First-principles data

SOGGA predicts that monoclinic RuFeCa2Ba4Se12 (C2/m) (remark: doubtful: it includes the strain energy of another functional's geometry) has an excess enthalpy over a mechanical mixture of I4/m Ba2CaRuSe6 and I4/m Ba2CaFeSe6 of -4.179 meV per atom.